[GGA-PBEsol] TeO3, point defect Cl_O in a sheet, 1 out of 24 (remark: doubtful): net spin moment of the cell = 0.500 μB, largest spin moment on one atom = 0.059 μB
[HSE] ScIn2Ga3N6 (P3m1), point defect Pb_Ga (site 2 of 3), Pb doping level: 16.7% (remark: doubtful): net spin moment of the cell = 0.250 μB, largest spin moment on one atom = 0.090 μB